Simulation summary

- BH3(a) → BH2(a) + H(a) on the Ru(10-15) surface with a preadsorbed boron density of 11.8 atoms/nm², lateral cell area: 1.35 nm²: harmonic transition-state theory on RPBE//rev-vdW-DF2 log10(k1/s⁻¹), forward step, T = 200 °C 11.7, log10(k1/s⁻¹), forward step, T = 300 °C 12.0, log10(k1/s⁻¹), forward step, T = 400 °C 12.2, lg(k_rev/s⁻¹) at 300 °C, site-normalised, unit coverages 10.2, log10 of the reactive sticking coefficient at 300 °C 0.0
- SiH(CH3)3* → Si(CH3)3* + H* on Ir(111) already carrying 7.8 × 10¹⁴ CH3/cm², lateral cell area: 1.03 nm²: harmonic transition-state theory on optB88-vdW//rev-vdW-DF2 (remark: the same calculation in rev-vdW-DF2 missed its lab check on clean surfaces' barriers; the barrier may be too high, as the path starts above the reactants' lowest state; the layer rearranges into a higher form than its reference, and a lower one may exist; may be too fast, as any rise to the separated fragments isn't counted) log10(k1/s⁻¹), forward step, T = 200 °C -8.0, log10(k1/s⁻¹), forward step, T = 300 °C -5.0, log10(k1/s⁻¹), forward step, T = 400 °C -2.8, log10 γ (reaction probability per gas-phase collision with the surface, no blocking by the layer, 300 °C) -16.7
- the reaction Rh(C2H4)2(acac)* + O* → Rh(CH3C(O)CHC(CH2)O)(C2H4)2* + OH* on Rh(211) precovered with 7.9 O per nm², 1.78 nm² cell, acac: acetylacetonate: harmonic transition-state theory on RPBE//rev-vdW-DF2 (remark: the surface itself rearranges; the layer rearranges into a higher form than its reference, and a lower one may exist; the barrier may be too high, as the path starts above the reactants' lowest state; may be too fast, as any rise to the separated fragments isn't counted) log10(kf/s⁻¹) at 200 °C, per site at unit coverages -17.3, log10(kf/s⁻¹) at 300 °C, per site at unit coverages -12.3, log10(kf/s⁻¹) at 400 °C, per site at unit coverages -8.7